Simulation summary

Sc2ZrNiAu2Al3 (Amm2, no. 38) was studied in HSE06, where its calculated Eg equals 0.00 eV.
Within HISS, Pd_{Cu} in AgCu2PS4 (Pmn21, no. 31) (substitution level 1/8) is found to have a calculated HOMO-LUMO gap of 2.072 eV, a total magnetization of the cell of 1 μ_B and a largest atomic spin magnetic moment of 0.707 μ_B.
ordered Ta0.25Nb0.75Zn (I4mm, no. 107) was studied in HSE06, where its E_f equals 0.13 eV/atom.
Within PBEsol, Ta3Zr3GaBi2 (P-62m, no. 189) (remark: doubtful: the cell's symmetry or starting geometry may have kept it from a lower structure) is found to have an E_f of -0.19 eV/atom.